{"compound": "AgZnGaTe3", "space_group": "C2221", "method": "HSE06", "net magnetic moment μ [μB/atom]": 0.00}
{"compound": "rhombohedral Ni(ClO₄)₂ (nickel perchlorate)", "space_group": "R-3, No. 148", "method": "r²SCAN+U+rVV10", "remark": "the magnetic order is undecided", "net magnetic moment μ [μB/atom]": 0.18}
{"compound": "hexagonal Al₆FeGa₂", "space_group": "P-62m, No. 189", "method": "r2SCAN", "net magnetic moment μ [μB/atom]": 0.00}
{"compound": "orthorhombic Ba₂Bi₄CaPt₄", "space_group": "Immm, No. 71", "method": "r2SCAN", "net magnetic moment μ [μB/atom]": 0.00}
{"compound": "orthorhombic Cu₃Se₂Te₂V", "space_group": "Cmm2, No. 35", "method": "r2SCAN", "net magnetic moment μ [μB/atom]": 0.00}
{"compound": "RbLuO2", "space_group": "R-3m", "method": "HSE06", "net magnetic moment μ [μB/atom]": 0.00}
{"compound": "triclinic Ba₄Ge₂Se₃Te₅", "space_group": "P1, No. 1", "method": "r2SCAN", "net magnetic moment μ [μB/atom]": 0.00}
{"compound": "monoclinic S₄Sc₄Se", "space_group": "C2/m, No. 12", "method": "r²SCAN+rVV10", "net magnetic moment μ [μB/atom]": 0.00}